Simulation summary

| Compound | Symmetry | Case | Method | Remark | Result |
|---|---|---|---|---|---|
| fluorinated β-Ga2O3(010) with 11.6 F/nm² | - | reaction Ga* + 3 F* + 2 CH3CN(g) → Ga vacancy + GaF3(CH3CN)2(g) at a top Ga atom (originally bonded to 3 F and 2 O), A = 1.37 nm² per surface cell | rev-vdW-DF2//r2SCAN+rVV10 | not checked against measurements; the surface is metastable, as it has a lower form | overall reaction energy, normalized per atom removed 2.55 eV |
| nickel monosilicide | Pnma | Si-rich by 0.2 at.% | PBEsol + transition-state theory with r2SCAN vibrations | the same calculation in r2SCAN missed its lab check on diffusion in compounds; a lower path may exist | E_a(D_f.u., ∥ a, 300 °C) for net transport of whole formula units, non-tracer 2.63 eV; log10[D_f.u. (cm² s⁻¹)] for net mass transport, not tracer diffusion, at 100 °C, ∥ a -37.8; log10[D_f.u. (cm² s⁻¹)] for net mass transport, not tracer diffusion, at 300 °C, ∥ a -25.4; log10[D_f.u. (cm² s⁻¹)] for net mass transport, not tracer diffusion, at 400 °C, ∥ a -21.9 |
| amorphous In-Zn-O with In:Zn = 1:3 | - | Zn atom (bonded to 5 O; to 4 O without the defect; 3.83 Å from the defect) at an O vacancy holding one H (charge -1; as H on metal; the missing O was bonded to 4 Zn; nearest metals Zn at 1.3 Å, Zn at 1.7 Å, Zn at 1.7 Å, Zn at 2.8 Å and In at 3.3 Å) | LAK on r2SCAN geometries | such values missed their lab check; a learned potential made the glass; it may ionize in a larger cell; metals trap two of the electrons, and in HSE06 such forms are almost never as stable as charge +1; includes a lasting rearrangement of the glass | ⁶⁷Zn quadrupolar coupling constant C_Q -10.9 MHz |
| single Ru adatom on a pseudomorphic Co monolayer on Ru(0001) | - | - | GGA-PBEsol | the adatom is metastable, as it's lower once it enters or rearranges the surface; it's partly embedded in the top layer; functionals disagree on its spin; the added element's arrangement is assumed | energy change on swapping places with a surface atom -0.485 eV |
| IGZO | P2/m | N-on-O substitution paired with a Zn-on-Ga antisite defect, Ga and Zn ordered in rows, charge +1, spin 1/2, on the O site with 2 Ga and 2 Zn at a mean 1.99 Å, about Cs symmetry, nucleus: In with 6 O at 2.11 to 2.21 Å, 2.97 Å from the atom with the most spin | HSE | this charge is never the stable one | ¹¹⁵In nuclear quadrupole coupling constant 137 MHz; asymmetry parameter of the electric-field-gradient (EFG) tensor 0.26; atomic spin population (Voronoi partitioning) -0.001 electrons; integrated s spin density inside the atomic PAW sphere -0.002 electrons; p contribution to the site's PAW-sphere spin magnetisation -0.002 electrons |
| α-quartz SiO2 | P3221 | Al on Si's site next to N on O's site, charge 0, C1 symmetry, local vibrational mode: the only one, mainly a stretch of Si-N, in a phonon gap | r²SCAN | may lie within the host's longitudinal optical band | fractional contribution of the defect's nitrogen atom to the kinetic energy of the mode 0.70; fractional contribution to the mode kinetic energy from a Si neighbour 1.76 Å away from the N of the defect 0.23; fractional contribution of the defect's aluminum atom to the kinetic energy of the mode 0.03; tilt of the defect N atom's oscillation direction away from the c-axis 59 ° |
| zinc-blende GaAs | F-43m | Nb on Ga's site | r2SCAN with HSE06 band edges | spin-orbit coupling matters here, and is left out; less sure for a partly filled d or f shell | transition level ε(+1/0) measured from the VBM 0.29 eV; donor ionization energy (+1/0) 1.06 eV |
| hydroxylated m-ZrO2(-111) surface (4.5 bridging OH/nm²) | - | tricarbonyl(trimethylenemethane)ruthenium adsorbed on a full inhibitor layer of butylphosphonic acid (bound by BuPO3H2 + OH* → PC4H10O3* + H2O; 4.5 per nm²), at a gas pressure of 10 Pa, in a 1.33 nm² simulation cell | transition-state theory on rev-vdW-DF2//r2SCAN+rVV10 | not checked against measurements; the reference layer relaxed to a lower form; with estimated vibrations | log10 of the equilibrium fractional coverage of the molecular (non-dissociated) precursor state at 250 °C, ignoring its reactions -9.6 |
| zinc-blende Ge0.5Si0.5 | - | Pb-on-Ge substitution, ordered host, 1×10²⁰ defects per cm³ in charge state 0 | r2SCAN + T-matrix and Boltzmann transport | this method missed its lab check; the real, disordered material conducts heat much less well | relative decrease in lattice thermal conductivity κ_L at 300 K 67 %; increase in thermal resistivity at 300 K 16 m K/kW |
| bixbyite indium sesquioxide | - | N-on-O substitution paired with a Si-on-In substitution, q = +1, S = 1/2, 6-fold coordinated In site with a mean O–In distance of 2.19 Å, approximate C1 symmetry | r2SCAN on HSE06 geometries | this charge is never the stable one | summed spin population Σρ(In) -0.02 electrons; summed spin population Σρ(N) 0.90 electrons; summed spin population Σρ(O) 0.13 electrons; summed spin population Σρ(Si) 0.00 electrons |
| aqueous cleavage of the Ge-S bond of Ge(OH)3-SGeH3 (a cluster model of sulfur-passivated germanium) by H2O2 (keeping its O-O bond) | - | 3 additional explicit water molecules, 1 M etchant, associative mechanism | PBE0-D3(BJ)/SMD//B3LYP-D4 | this method missed its lab check | largest free energy barrier at 25 °C measured from the reactants or any preceding minimum 97.5 kJ/mol; log₁₀(k_TST/s⁻¹) per bond (25 °C, [etchant] = 1 M) -4.3 |
| single Cs atom on free-standing monolayer 1H-TaS2 with a single Ta vacancy | - | activated state for permeation through the membrane | rev-vdW-DF2 | - | sheet distortion energy (E_dist) 1.91 eV |
| amorphous GeSe2 | - | reaction Se-Se + HF → Se-F + H-Se of one molecule with one Se-Se bond, at one 2.41 Å bond picked for a low transition state and for a low product, with the attacked Se bonded to 1 Ge and 1 Se, and the leaving Se to 1 Ge and 1 Se at an angle of 86° to the bond | r2SCAN+rVV10 | a learned potential made the glass | zero-point contribution to the precursor-state energy (referenced to the gas-phase molecule and pristine glass) 0.04 eV; zero-point energy correction to the transition-state energy relative to the free gas and the empty glass -0.05 eV; reaction-energy zero-point correction ΔZPE (free gas and pristine glass as reference) -0.01 eV |
| amorphous In-Ga-Zn oxide (In:Ga:Zn = 3:2:1) | - | In atom (bonded to 4 O; to 5 O without the defect; 2.71 Å from the defect) at an O vacancy holding one H (charge +1; as H on metal; the missing O was bonded to 2 In, 1 Ga and 1 Zn; nearest metals Ga at 1.9 Å, Zn at 2.5 Å, In at 2.7 Å, In at 3.1 Å and In at 3.6 Å) | r²SCAN | such values missed their lab check, which had only other elements; a learned potential made the glass | ¹¹⁵In quadrupolar coupling constant C_Q -385 MHz; EFG tensor asymmetry 0.25 |
| non-polar orthorhombic (Pbcn) HfO2 with Lu on 12.5% of the cation sites and Ta on 12.5% of the cation sites | - | stress-free, one quasi-random Hf24Lu4Ta4O64 cell | DFT-LDA | not checked against measurements | relative energy (polar Pca2_1 phase = 0) 105.0 meV per formula unit |
| gas-phase dissociative ionization e⁻ + HMe-amd → Me-amd + H⁺ + 2 e⁻ | - | parent molecule: N,N'-dimethylacetamidine | ωB97M-V//ωB97X-D3(BJ) | - | reaction threshold energy from thermochemistry at 0 K 17.48 eV |
| the aqueous reaction HF + Ga(OH)2(SbH2)(H2O) → GaF(OH)2(H2O) + SbH3 | - | undissociated molecules at 1 mol/L in pure water, no explicit solvent | ωB97M-V/C-PCM//B3LYP-D4 | checked against only a few measurements | reaction Gibbs energy Δ_rG at 25 °C -39.2 kJ/mol |
| N-substituted t-phase HfO2 (space group P42/nmc), 3.12% of anion sites N, 1.56% of O sites vacant for charge compensation | - | epitaxially constrained to the polar phase's +2% biaxially strained (111) plane, in its own most stable orientation, Hf32O61N2 cell | GGA-PBEsol | the same calculation in r2SCAN+rVV10 missed its lab check; the tetragonal cell is distorted, and is tetragonal only on average | average clamped static dielectric constant 28.3; static relative permittivity perpendicular to the film plane, strain held fixed, 4-fold axis inclined about 55° to the normal 26.1; lowest eigenvalue of the clamped static dielectric tensor 21.5; intermediate principal low-frequency dielectric constant at constant strain, ionic plus electronic 30.7; largest principal static dielectric constant at fixed strain 32.7 |
| Si(100)-(2×1):H with one H per dimer atom | - | reaction Si-H* + Mo(cht)(CO)3 → Si-Mo(CO)3(cht·H)* (Mo(cht)(CO)3 = tricarbonyl(cycloheptatriene)molybdenum), at a gas pressure of 10 Pa, in a 1.18 nm² simulation cell | transition-state theory on optB88-vdW//r2SCAN+rVV10 | r2SCAN+rVV10 missed its lab check on sticking probabilities | Arrhenius activation energy E_a with the adsorbed state as initial state, T = 250 °C 1.06 eV; log10 of the first-order rate constant for reaction of the adsorbed species, in s⁻¹, at 250 °C 2.6; lg(k_rev/s⁻¹), T = 250 °C 7.4; log10 of the forward rate per site in s⁻¹ at 250 °C, ignoring the reverse reaction -5.2 |
| WOCl4* → WCl4* + O* on W(110) | - | - | harmonic transition-state theory on rev-vdW-DF2 | this method missed its lab check on barriers; it probably has a faster way to split | base-10 logarithm of the forward reaction rate constant in s⁻¹ at 200 °C 11.2; base-10 logarithm of the forward reaction rate constant in s⁻¹ at 300 °C 11.5; base-10 logarithm of the forward reaction rate constant in s⁻¹ at 400 °C 11.7; log10 of the backward rate constant in site⁻¹ s⁻¹ at 300 °C and unit coverages 2.0; common logarithm of the reaction probability per molecule striking the surface from the gas at 300 °C 0.0 |
| clean MgO(100) | - | C atom (bonded to 3 H and N; one of 4 alike) of intact adsorbed Zr(NEtMe)4, θ = 0.71 nm⁻² | HSE06 ΔSCF on r2SCAN+rVV10 geometries | its lab check passed, but had no case like this | binding energy E_b of the carbon 1s level with respect to the vacuum level of the surface without adsorbates (calibrated to one measured line) 289.95 eV |
| InAs (F-43m) with Ge replacing 1.56% of the In atoms (2.8×10²⁰ cm⁻³) | - | periodic dopant array, charge state q = 0, cell fixed to the undoped r2SCAN+rVV10 lattice, no SOC | LAK on r2SCAN geometries | not checked against measurements | calculated intrinsic band gap of the host material 0.594 eV |
| gas-phase dissociative ionization e⁻ + GeCl3(NMe2) → GeCl3 + NMe2⁺ + 2 e⁻ | - | - | r2SCAN-D4//ωB97X-D3(BJ) | not checked against measurements; a ground state's spin is unsure; the ion is taken intact, though it has a lower isomer | reaction threshold energy from thermochemistry at 0 K 11.36 eV |
| scission of surface-bound CH2CCCHCHCHCC into surface-bound CH2CCCHCHCH and C2 on the Al/Ir termination of IrAl(110) | - | - | harmonic transition-state theory on rev-vdW-DF2 | this method missed its lab check on barriers | base-10 logarithm of the forward reaction rate constant in s⁻¹ at 200 °C 0.3; base-10 logarithm of the forward reaction rate constant in s⁻¹ at 300 °C 2.4; base-10 logarithm of the forward reaction rate constant in s⁻¹ at 400 °C 4.0; log10 of the backward rate constant in site⁻¹ s⁻¹ at 300 °C and unit coverages 3.6 |
| MoF6 adsorbed on bare monoclinic HfO2(-111) | - | coverage 0.76 per nm², reacted: split into MoF5 (on Hf and O) and F (on Hf), 1 Mo-F bond opened | r2SCAN+rVV10 | not checked against measurements; other products may be lower | reactive chemisorption energy, gas-phase reference (negative = exothermic) -3.42 eV |
| α-antimony tritelluride | - | Mo-on-Sb substitution, atoms exchanged with reservoirs of the pure elements | HSE | an unsure finite-size correction; a hybrid suits this metal reservoir poorly; not checked against measurements | midgap formation energy 0.05 eV; thermodynamically stable charge state at E_F = E_VBM + E_g/2 0.00 e; E_f(q = 0, E_F = E_VBM) 0.05 eV |
| an extra Al atom in hydrogenated amorphous silicon carbonitride (SiCN:H) with 39% H | - | charge +3, mean over cells' lowest sites | r²SCAN | the glass is a bond-switching model | Bader effective charge of Al, positive for electron loss 2.46 e; total magnetic moment 0 Bohr magnetons |
| B2 ScCd | Pm-3m | crystal structure from r2SCAN | PBEsol + Boltzmann transport with a constant mean free path | not checked against measurements | three-axis-averaged transverse orbital Δρ/ρ(0) at Bℓ = 100 T nm (ℓ the mean free path) 1.1 %; three-axis-averaged transverse orbital Δρ/ρ(0) at Bℓ = 1000 T nm (ℓ the mean free path) 22 %; longitudinal Lorentz-force magnetoresistance Δρ/ρ_0 (three-axis mean, B × mean free path = 100 T nm) 0.24 %; longitudinal Lorentz-force magnetoresistance Δρ/ρ_0 (three-axis mean, B × mean free path = 1000 T nm) 4.5 % |
| a-InGaZnO (In:Ga:Zn = 4:2:3) | - | O atom (bonded to 1 In and 2 Ga at 1.87 to 2.09 Å), defect-free quenched configuration #4 | LAK on r2SCAN geometries | such values missed their lab check; a learned potential made the glass | ¹⁷O quadrupole coupling C_Q (eQV_zz/h) 4.00 MHz |
| the reaction CH3NH2* → CH3* + NH2* on Si-terminated hexagonal MoSi2(10-11) | - | - | r2SCAN+rVV10//rev-vdW-DF2 | the same calculation in rev-vdW-DF2 missed its lab check | barrier height from the adsorbed reactant to the transition state 2.23 eV; energy of the activated complex relative to the reactant in the gas phase 0.78 eV |
| amorphous Si3N4 with 4.3 NH2 and 4.3 NH per nm² | - | reaction [C2H3O2]* + Hf(OtBu)4 → OtBu* + [C2H3O2]Hf(OtBu)3 (Hf(OtBu)4 = tetrakis(tert-butoxo)hafnium) at a full inhibitor layer of acetic acid (bound by AcOH + NH2* → C2H3O2* + NH3; 4.3 per nm²), 1.16 nm² cell, gas at 10 Pa | transition-state theory on r2SCAN+rVV10 | not checked against measurements; a higher saddle may lie on the way; crowded by its periodic images; from a constrained structure, not a true saddle; its edge-sharing tetrahedra may be unusually reactive; one patch of a glass that a learned potential made; the slab has a lower form; with estimated vibrations | log10 of the pre-exponential factor for the reaction from the adsorbed state in s⁻¹ at 250 °C 10.0; log10 of the first-order rate constant for reaction of the adsorbed species, in s⁻¹, at 250 °C -15.5 |
| a-InGaZnO (In:Ga:Zn = 1:1:2) | - | Zn atom (neighbours O at 1.95, 1.96, 2.00 and 2.14 Å; H at 1.67 Å; nearest metal Zn at 2.82 Å; 1.67 Å from the defect) at interstitial H (charge 0; as H on metal; nearest metals Zn at 1.7 Å, In at 2.2 Å, Zn at 2.4 Å, Zn at 2.6 Å and Zn at 3.2 Å) | LAK on r2SCAN geometries | a learned potential made the glass; the structure isn't a minimum in HSE06; this form is never the stable one in HSE06 | local s spin magnetization inside the PAW sphere -0.011 electrons; p spin population ρ_p inside the atom's PAW sphere -0.001 electrons; d-projected spin population within the atomic PAW sphere 0.109 electrons |